Crystal, Space group, System, Method, Calculated band gap [eV]
Ho2CF2, -, "(11-20)-oriented film, thickness ≈ 7 Å, Y substituted for the outermost Ho", HSE, 1.75
tetragonal Al4RuSc5, "P4/mmm, no. 123", "(110) surface plane, 9.3 Å slab", optPBE-vdW, 0.00
monoclinic BiScSb2S6, "Cm, no. 8", -, B3PW91, 1.67
monoclinic Zn2Ir2YLaCa2, "C2, no. 5", -, HSE, 0.00
monoclinic ScK3F6, "C2/m, no. 12", -, GW (G₀W₀@r2SCAN), 10.24
monoclinic Cr2W6V3, "C2/m, no. 12", "(110) surface plane, 4.2 Å slab", GGA-PBEsol, 0.00
tetragonal AuPdZr4, "P4/mmm, no. 123", "(110) surface plane, 4.7 Å slab", GGA-PBEsol, 0.00
rhombohedral AgSCO3F3, "R-3, no. 148", "nanosheet, 1L", r2SCAN+D3(BJ), 3.30
cubic GaScMg, "F-43m, no. 216", "(110) surface plane, 6.8 Å slab", GGA-PBEsol, 0.00
trigonal VMnKF6, "P312, no. 149", "(11-20) surface plane, 10.9 Å slab", HISS, 4.57
hexagonal AlNiEr, "P-62m, no. 189", -, HSE, 0.00
trigonal AlGa5N3As3, "P31m, no. 157", "(10-10) surface plane, 5.3 Å slab", HISS, 1.84